Compound; Symmetry; Theory; Formation energy [eV/atom]
Al6Cu2AgNi; P3m1; PET-OMat-S (machine-learned potential); -0.25